First-principles data

| formula | symmetry | functional | result |
|---|---|---|---|
| Y₃Zn₂Al₂Si₄ | P6₃/mmc | r2SCAN meta-GGA | shear modulus 61 GPa; Young's modulus 149 GPa |
| spinel LiTi₂O₄ | - | r2SCAN, from the optical spectrum | plasma energy of the free electrons 2.18 eV |